According to DFT (r2SCAN), a neutral vacant Si site (Va_Si) (next to 4 Hf, 2 Pt and 4 Si) in orthorhombic hafnium platinum silicide HfPtSi₂ (space group Pmc2₁) (32-atom supercell) has a mean outward relaxation of the nearest neighbours around the defect of -0.037 Å and a maximum displacement of a host atom from its unrelaxed position of 0.095 Å.